crystal  symmetry  case  theory  remark  result  experiment
Pd₅AuIn₂  I4/mmm  -  PBEsol  doubtful: the average over energy may be far from the value at the Fermi level itself, and can even change the other way  DOS near EF (about ±0.2 eV) 0.550 states/eV per atom  -
HfCo₂Au  P4/mmm  -  BLYP  -  DOS near EF (about ±0.2 eV) 0.655 states/eV per atom; average electron speed at the Fermi level 2.243 10⁵ m/s; near-EF spin polarization -88.79 %; largest local magnetic moment (spin contribution) 0.553 Bohr magnetons  -
A15 Ta₃Au  Pm3̄n  -  HSE06  -  DOS near EF (about ±0.2 eV) 0.916 states/eV per atom  -
L12 FePd3  Pm-3m  -  OFR2  -  DOS near EF (about ±0.2 eV) 0.807 states/eV per atom; average electron speed at the Fermi level 3.279 10⁵ m/s; near-EF spin polarization -45.05 %; largest local magnetic moment (spin contribution) 3.312 Bohr magnetons  ordered moment 2.7 μB (Cu3Au type, for Fe)
YTiPtPd  F4̄3m  -  optB86b-vdW  -  DOS near EF (about ±0.2 eV) 1.163 states/eV per atom; average electron speed at the Fermi level 3.102 10⁵ m/s  -
Co7Ag  Fm-3m  on the lattice of Co7Cu  PBEsol  -  DOS near EF (about ±0.2 eV) 1.142 states/eV per atom; near-EF spin polarization -72.87 %; largest local magnetic moment (spin contribution) 1.625 Bohr magnetons  -
Si₂GeAl  Cm  in the unit cell of Si₂GeSn  PBEsol  -  DOS near EF (about ±0.2 eV) 0.377 states/eV per atom; average electron speed at the Fermi level 7.896 10⁵ m/s; direction-averaged ωp 6.706 eV; direction-averaged ρλ 10.89 10⁻¹⁶ Ω m²  -
corundum-type V2O3  R-3c  +0.8% uniaxial strain along [0001]  SOGGA11  -  DOS near EF (about ±0.2 eV) 0.630 states/eV per atom; near-EF spin polarization 56.45 %; largest local magnetic moment (spin contribution) 1.060 Bohr magnetons  unstrained V2O3 (R-3c): ordered moment 1.2 μB (for V)
Mo₂IrNi  Pmm2  -  HSE06  -  DOS near EF (about ±0.2 eV) 0.552 states/eV per atom; average electron speed at the Fermi level 5.146 10⁵ m/s; isotropic shear modulus μ (Hill approximation) 138.3 GPa; Hill Young's modulus EH 360.9 GPa; VRH Poisson's ratio 0.305; vL (polycrystal) 6.065 km s⁻¹  -
orthorhombic OsB₂  Pmmn  (001) biaxial strain, ε∥ = +2%, ε⊥ = 0  HSEsol  -  DOS near EF (about ±0.2 eV) 0.132 states/eV per atom; ΔE vs. the undeformed cell 17.38 meV atom⁻¹; ⟨σ∥⟩ (tension positive) 14.83 GPa  -
HfTaNbIr  F4̄3m  -  HSE06  -  DOS near EF (about ±0.2 eV) 0.738 states/eV per atom; average electron speed at the Fermi level 3.950 10⁵ m/s  -
TaNbMo  Imma  -  r²SCAN  -  DOS near EF (about ±0.2 eV) 0.430 states/eV per atom; direction-averaged ωp 4.598 eV; direction-averaged ρλ 14.60 10⁻¹⁶ Ω m²  -
SrErIr₄  F4̄3m  -  HSE06  doubtful: the cells may be in different spin or electronic states, so their differences needn't come from the stated change  DOS near EF (about ±0.2 eV) 0.596 states/eV per atom  -
ordered Sc₂P₀.₅As₀.₅Bi  P2/m  shear strain of +5.4% between the [010] and [001] directions  PBEsol  -  DOS near EF (about ±0.2 eV) 0.394 states/eV per atom; ΔE vs. the undeformed cell 8.642 meV atom⁻¹; shear component of the stress tensor 2.292 GPa  -
Cd₄Bi₂O  I4/mmm  -  WC  -  DOS near EF (about ±0.2 eV) 0.336 states/eV per atom  -
CuPdAs  P4/nmm  -  r²SCAN+SOC  -  DOS near EF (about ±0.2 eV) 0.464 states/eV per atom  -
ordered MnIn₀.₅Al₀.₅  P4/mmm  -  PBEsol  -  DOS near EF (about ±0.2 eV) 0.419 states/eV per atom; average electron speed at the Fermi level 4.266 10⁵ m/s; near-EF spin polarization -21.69 %; isotropic shear modulus μ (Hill approximation) 76.19 GPa; Hill Young's modulus EH 191.7 GPa; elastic constant C11 269.9 GPa  -
Nb3Ir  Pm-3n  +0.5% biaxial strain in the (001) plane  vdW-DF3-opt1  -  DOS near EF (about ±0.2 eV) 0.706 states/eV per atom; ΔE vs. the undeformed cell 1.060 meV atom⁻¹; ⟨σ∥⟩ (tension positive) 2.445 GPa  -
CoPdCu₂N  P4/mmm  under biaxial strain of -4.5% in the (001) plane  AM05  -  DOS near EF (about ±0.2 eV) 0.680 states/eV per atom; near-EF spin polarization -63.26 %; largest local magnetic moment (spin contribution) 1.323 Bohr magnetons; ⟨σ∥⟩ (tension positive) -18.83 GPa  -
InAl₂  R3̄m  -  OFR2  -  DOS near EF (about ±0.2 eV) 0.374 states/eV per atom  -
Pd₃Zn  Pm3̄m  under biaxial strain of +0.75% in the (001) plane  HSE06  -  DOS near EF (about ±0.2 eV) 0.749 states/eV per atom; average electron speed at the Fermi level 4.475 10⁵ m/s; ΔE vs. the undeformed cell -0.459 meV atom⁻¹; ⟨σ∥⟩ (tension positive) -0.505 GPa  -
ZrPtGe  P6₃mc  -  HSE06  -  DOS near EF (about ±0.2 eV) 0.196 states/eV per atom  -
Co₂AlSi  Fm3̄m  (110) biaxial strain, ε∥ = +1.6%, ε⊥ = 0  TPSS  -  DOS near EF (about ±0.2 eV) 0.289 states/eV per atom; average electron speed at the Fermi level 6.222 10⁵ m/s; near-EF spin polarization 61.15 %; largest local magnetic moment (spin contribution) 0.638 Bohr magnetons  -
PtAu2Zn  P4/mmm  -  HSE06  -  DOS near EF (about ±0.2 eV) 0.136 states/eV per atom; isotropic shear modulus μ (Hill approximation) 58.84 GPa; Hill Young's modulus EH 158.2 GPa; elastic constant C11 226.9 GPa; elastic constant C12 132.3 GPa; elastic constant C13 145.2 GPa  -